Calculated properties

| crystal | case | functional | remark | result |
|---|---|---|---|---|
| gaseous CF3C≡CF | name: tetrafluoropropyne | r²SCAN-D4//ωB97X-D3(BJ) | - | adiabatic IP 11.26 eV |
| NH₂- and H-passivated Si(100)-(2×1) with one of each on every dimer and the NH₂ groups lined up on a single side of the row | inhibitor layer of aniline (bound by aniline → C6H6N* + H*, opening a bond of the surface), 1.18 nm² periodic slab model | r²SCAN+rVV10 | this method missed its lab check on layers' densities and losses; this layer may not form | saturation uptake per unit area, until sites run out or further molecules gain over 0.5 eV less than the first 2.5 molecules per nm² |